Formula; Symmetry; Case; experiment; Theory; Remark; Result
Cu3Au-type VIr3; -; substitutional Mg on the vanadium site (Mg_V), x_Mg = 25%; -; LDA; -; density of states within about 0.4 eV of the Fermi level 0.725 states/eV per atom
Na2MnP2O7; P-1; Ag substituting for Na (5-fold site), 1 in 8; -; r²SCAN; -; "net spin moment of the cell 20 μB; largest spin moment on one atom 4.416 μB"
Ru2CoNi; No. 166; (11-20) surface plane, 7.8 Å thick; -; r²SCAN; doubtful; work function 4.32 eV
ScZrTiAl; No. 129; (100) surface plane, 6.2 Å thick; -; PBEsol; -; density of states within about 0.2 eV of the Fermi level 1.541 states/eV per atom
15R-SiC; R3m; -; band gap = 3.02 eV (15R, 0 K, indirect); LDA; -; "calculated widest gap near the Fermi level 1.899 eV; calculated gap between filled and empty levels 1.899 eV"
Al4Hf2NbC6; R-3m; W substituting for Hf, 1 in 8; -; BEEF-vdW; doubtful: it includes the strain energy of another functional's geometry; substitution energy 2.62 eV
ZrSnS2Se2; No. 12; nanosheet, layer count 3; -; LDA; doubtful; work function 6.39 eV
La2Ir3Ga; No. 166; neutral Ga vacancy (V_Ga), supercell size: 24 atoms; -; r²SCAN; -; "mean outward shift of the defect site's first shell of neighbours 0.020 Å; largest shift of a host atom 0.115 Å"
RbAuS2O8; P-1; neutral O vacancy (site 2 of 4), 36-atom cell; -; r²SCAN; doubtful; calculated widest gap near the Fermi level 2.981 eV
Hg3ZnSeTe3; No. 160; -; -; revPBE0; -; "calculated widest gap near the Fermi level 0.674 eV; calculated gap between filled and empty levels 0.674 eV"
Ga2Al3P5; I-4m2; Ge substituting for P (site 1 of 3), 1 in 25; -; PBEsol; doubtful; "net spin moment of the cell 0.208 μB; largest spin moment on one atom 0.030 μB"
Pt3Se4Te2; No. 146; substitutional Sb on the Te site (Sb_Te) (site 2 of 2), substitution level 1/8; -; LDA; -; density of states within about 0.4 eV of the Fermi level 0.328 states/eV per atom
La2IrGe; -; (100)-oriented slab, ca. 11 Å thick, in the ordered crystal's own setting, outermost La sites occupied by Sc; -; PBEsol; -; work function 3.40 eV
Mg2ZrPt9; No. 123; -; -; r²SCAN; -; "lattice constant a 3.967 Å; lattice constant c 11.83 Å"
Cd4GeSiO8; No. 10; neutral O vacancy (V_O) (next to 1 Si), supercell size: 28 atoms; -; r²SCAN; -; "mean outward shift of the defect site's first shell of neighbours 0.227 Å; largest shift of a host atom 0.227 Å"
Cd4MnS5; No. 82; -; -; CAM-B3LYP; -; "calculated widest gap near the Fermi level 4.612 eV; calculated gap between filled and empty levels 4.612 eV; largest spin moment on one atom 4.449 μB"
Ag2S3; Fdd2; (100) surface, 12.0 Å film; -; WC; doubtful: it includes the strain energy of another functional's geometry; surface energy 0.47 J/m²
Fe5Co6Si; No. 71; -; -; r²SCAN; -; energy of formation -0.29 eV per atom
Al2BP2As; No. 119; (100) surface plane, 9.1 Å thick; -; mBEEF; doubtful: it includes the strain energy of another functional's geometry; surface energy 0.80 J/m²
Mo3P; No. 121; substitutional Se on the P site (Se_P), x_Se = 12.5%; -; vdW-DF; -; density of states within about 0.4 eV of the Fermi level 0.733 states/eV per atom
In5Ga3Te8; No. 139; neutral antisite In on the Te sublattice (In_Te) (next to 1 Ga and 5 In), supercell size: 32 atoms; -; LDA; -; density of states within about 0.4 eV of the Fermi level 0.414 states/eV per atom
SnPbGe10S2Se10; No. 8; -; -; SCAN+rVV10; -; energy of formation -0.24 eV per atom
Ba2SrS3; -; (100)-oriented slab, parent-cubic {110} orientation, with a thickness of about 11 Å; -; HISS; -; calculated smallest direct gap 3.009 eV
YbTaO4; No. 13; (010) surface plane, 16.0 Å thick; -; HSE06; 4f levels left out; ionization potential 8.85 eV
Rb2NbF6; P-3m1; O substituting for F, 5.56% O; -; PBEsol+DMFT; doubtful: the cells may differ in a second way, such as a distortion that only some of them made, so their differences needn't come from the stated change; "largest lasting moment of a d shell in the paramagnet 0.014 μB; largest instantaneous moment of a d shell 1.233 μB"
Sc6Si2Te3Se; No. 2; neutral Te vacancy (V_Te) (site 1 of 2), supercell size: 36 atoms; -; rev-vdW-DF2; -; density of states within about 0.4 eV of the Fermi level 0.446 states/eV per atom
B5P2AsSb2; No. 44; -; -; HSE06; doubtful: it includes the strain energy of another functional's geometry; energy of formation 0.02 eV per atom
Bi3Te2Se; No. 164; substitutional Mo on the Bi site (Mo_Bi) (site 2 of 3), substitution level 1/18; -; r²SCAN+rVV10; -; "net spin moment of the cell 3 μB; largest spin moment on one atom 2.370 μB"
TaNbMo2; No. 123; (110) surface plane, 4.5 Å thick; -; rMS-RPBEl; -; density of states within about 0.2 eV of the Fermi level 1.391 states/eV per atom
Cd5ZnSe5Te; No. 143; -; -; HSE06; -; "calculated widest gap near the Fermi level 1.502 eV; calculated gap between filled and empty levels 1.502 eV"
Sb2AsS2; No. 12; substitutional Mo on the Sb site (Mo_Sb) (3-fold site), substitution level 1/12; -; r²SCAN; doubtful: it includes the strain energy of another functional's geometry; substitution energy 1.34 eV
Pt4GaSn; No. 123; neutral Sn vacancy (V_Sn), supercell size: 24 atoms; -; PBEsol; -; density of states within about 0.4 eV of the Fermi level 0.463 states/eV per atom